## gallium zinc oxide (amorphous, 5 Ga per 1 Zn), O atom (bonded to 2 Ga and 1 Zn; 3.87 Å from the defect) at an O vacancy holding one H (charge -1; as H on metal; the missing O was bonded to 3 Ga; nearest metals Ga at 1.6 Å, Ga at 1.7 Å, Ga at 2.1 Å, Ga at 3.2 Å and Ga at 3.6 Å)
LAK on r²SCAN geometries results
remark: such values missed their lab check; a learned potential made the glass; metals trap two of the electrons
¹⁷O quadrupolar coupling constant C_Q: 4.08 MHz